- zinc-blende BeS [F-43m], (110) surface: band alignment in G0W0 (on r²SCAN's bands) ionisation energy by G0W0 7.87 eV, electron affinity by G0W0 3.00 eV, barrier for holes from rutile TiO2 by G0W0 -0.30 eV, limiting barrier from rutile TiO2 by G0W0 -0.30 eV, barrier for electrons from rutile TiO2 by G0W0 at the most stable face 1.79 eV
- Cu2MgSiTe4 [I-42m, tetragonal]: DFT-HSE06 calculated least direct gap 1.67 eV, calculated band gap with spin-orbit coupling 1.43 eV, density 5.11 g/cm³, energy above competing phases -2 meV/atom
- Ti$_{8}$C$_{2}$N$_{3}$ [C2/m]: DFT-r2SCAN surface energy of the lowest termination of the easiest face 1.97 J/m², work function of the lowest termination of the easiest face 3.61 eV
- TbPd5Ga2 [I4/mmm, tetragonal]: DFT-r2SCAN (remark: 4f moments left out) net moment 0.00 μB per atom
- scandium germanide (ScGe$_{2}$) [Cmcm], (130) face: r²SCAN+rVV10 work function 4.23 eV
- silver indium fluoride (Ag$_{3}$InF$_{7}$) [C2/c]: r²SCAN+rVV10 net moment 0.00 μB per atom
- DyCuIn intermetallic [P$\bar{6}$2m]: DFT-r2SCAN bulk modulus 85 GPa
- Ti$_{3}$Rh$_{5}$ intermetallic [Pbam]: DFT-r2SCAN shear modulus 77 GPa, Young's modulus 206 GPa
- gallium aluminum nitride (GaAl$_{2}$N$_{3}$) [Cmc2$_{1}$], (010) face: DFT-r2SCAN surface energy 2.23 J/m²
- chalcostibite CuSbS$_{2}$, (012) face: DFT-r2SCAN surface energy 0.31 J/m²
- silver oxide (Ag$_{2}$O$_{3}$) [Fdd2]: DFT-r2SCAN energy of formation -0.04 eV per atom [observed: formation enthalpy 33.89 kJ/mol]
- vanadium zinc nitride (V$_{3}$Zn$_{3}$N) [Fd$\bar{3}$m], (110) face: DFT-r2SCAN surface energy 2.18 J/m²